First-principles data

r2SCAN gives Au4BiSb in Amm2 a real part of the relative permittivity at 633 nm of -10 and an imaginary part of the dielectric function at 633 nm of 24.
r2SCAN gives Ag4ZnGa7 in P-3m1 a 4p orbital population per Ga atom (occupied states) of 2.2 and a normalized first moment of the occupied Ga 4p projected density of states about EF of -4.04 eV.
r2SCAN predicts that Mg5Rh2 in Ibam has an imaginary dielectric function ε2 (interband only) at 0.5 eV of 46, an imaginary dielectric function ε2 (interband only) at 0.75 eV of 38, an imaginary dielectric function ε2 (interband only) at 1 eV of 40, an imaginary dielectric function ε2 (interband only) at 1.25 eV of 33, an imaginary dielectric function ε2 (interband only) at 1.5 eV of 23 and an imaginary dielectric function ε2 (interband only) at 2 eV of 16.
r2SCAN gives Rh2SnSi in Pmmn a color coordinate L* of 76, an a* value of -2, a b* value of 5 and a C*ab of 5.
r2SCAN+rVV10 gives CuInTiTe3 in P21/m a Bader partial charge averaged over Cu sites of 0.14 e, a Bader partial charge averaged over In sites of 0.60 e, a Bader partial charge averaged over Ti sites of 1.48 e and a Bader partial charge averaged over Te sites of -0.74 e.
r2SCAN predicts that CaAg4In2Ga in R-3m has a calculated E_gap of 0.00 eV.
r2SCAN+rVV10 predicts that Cs3PtO2 in Pnnm has a closest Pt–O contact distance of 1.94 angstrom and a closest Cs–O contact distance of 2.84 angstrom.
r2SCAN predicts that Y2Cu2Ag in P4/mbm has a Bader partial charge averaged over Y sites of 1.62 e, a Bader partial charge averaged over Cu sites of -1.13 e and a Bader partial charge averaged over Ag sites of -0.98 e.
r2SCAN gives BaYPt2Zn2 in P-3m1 (remark: metallic, and in good metals electrons carry most of the heat) a Pugh's ductility index (B/G) of 3.93, a longitudinal acoustic velocity of 3.27 km/s, a vt of 1.43 km/s, an average sound speed v_avg of 1.61 km/s, a Debye temperature (ΘD) of 169 K and a κph,min of 0.42 W/(m·K).
r2SCAN+U gives KNa2CrO4 in I222 a calculated E_gap of 0.55 eV.
r2SCAN+rVV10 gives Ba3PbI2 in C2/c a Ba-5d N(EF) per eV per Ba atom of 0.054, a Pb-6s N(EF) per eV per Pb atom of 0.00, a Pb-6p N(EF) per eV per Pb atom of 0.19 and an I-5p N(EF) per eV per I atom of 0.002.
r2SCAN predicts that Ca2Pd2Cu in Fdd2 has an unscreened Drude ħω_p of 3.54 eV, a smallest principal Drude plasma energy ħω_p of 2.99 eV, an energy of the lowest plasmon mode of 9.29 eV, a plasmonic figure of merit −ε′/ε″ at 633 nm of 0.26, a fraction of incident sunlight absorbed by an opaque specimen of 42 % and a fraction of daylight transmitted by a 10-nm-thick film of 38 %.
HSE06 predicts that TlGeCl3 in P21/m has a calculated minimum direct band gap of 4.00 eV, a calculated band gap with SOC of 3.87 eV and a calculated direct band gap with SOC of 3.90 eV.
r2SCAN+rVV10 gives Cs3InO3 in P21/c a Pugh's ductility index (B/G) of 3.00, a longitudinal acoustic velocity of 3.07 km/s, a vt of 1.48 km/s, an average sound speed v_avg of 1.66 km/s, a Debye temperature (ΘD) of 170 K and a κph,min of 0.40 W/(m·K).
r2SCAN predicts that LaGa4Al2 in Immm has an abs(CQ) for Al of 11.0 MHz and a highest-frequency Al NQR line of 3.24 MHz.
r2SCAN+rVV10 shifted to the HSE06 gap gives C4H12CuN8 in P-1 a static index of refraction (electronic only) of 1.78, a high-frequency relative permittivity of 3.15, an index of refraction n for 589 nm light of 1.83, an optical birefringence (λ → ∞) of 0.311, a refractive-index anisotropy at 589 nm of 0.344 and an Abbe number Vd of 18.
r2SCAN gives Ag3Ga2Sn2 in P-1 an electric field gradient Vzz at Ga of -5.51 ×10²¹ V/m², a gallium electric field gradient (EFG) asymmetry parameter of 0.48, an abs(CQ) for Ga of 22.8 MHz, a highest-frequency Ga NQR line of 11.8 MHz, an electric field gradient Vzz at Sn of -8.14 ×10²¹ V/m² and a tin electric field gradient (EFG) asymmetry parameter of 0.54.
r2SCAN gives YCoSn in Pnma a 4d orbital population per Y atom (occupied states) of 2.2, a normalized first moment of the occupied Y 4d projected density of states about EF of -2.17 eV, a 3d orbital population per Co atom (occupied states) of 7.8, a normalized first moment of the occupied Co 3d projected density of states about EF of -2.19 eV, a 5s orbital population per Sn atom (occupied states) of 1.4 and a normalized first moment of the occupied Sn 5s projected density of states about EF of -7.97 eV.
HSE06 predicts that HfAu8Zn2 in C2/m has a calculated E_gap of 0.00 eV.
r2SCAN predicts that BaMgAg2Zn2 in P-3m1 has a V/N of 23.2 Å³ per atom.
r2SCAN+rVV10 gives C11H11NO3S in P-1 an electron DOS effective mass of 8.5 m0, a conduction band effective density of states Nc at 300 K of 6.2e+20 cm^-3, a ΔE to next CB of 0.03 eV, a valence-band hole effective mass of 8.6 m0, a hole DOS effective mass of 11 m0 and an effective density of states at the valence band edge at 300 K of 9.2e+20 cm^-3.
r2SCAN gives ZrNb2Mo in P4/mmm a hyperbolic spectral bandwidth Δ(ħω) of 0.00 eV and a mean ε2 over 800–2500 nm (interband only, no Drude term) of 42.
HSE06 gives Cs3TlFe2Cl8 in C2 a calculated minimum direct band gap of 3.83 eV and a calculated band gap with SOC of 3.76 eV.
r2SCAN predicts that Sc2IrGe2 in C2/m has a Bader partial charge averaged over Sc sites of 1.59 e, a Bader partial charge averaged over Ir sites of -1.69 e and a Bader partial charge averaged over Ge sites of -0.74 e.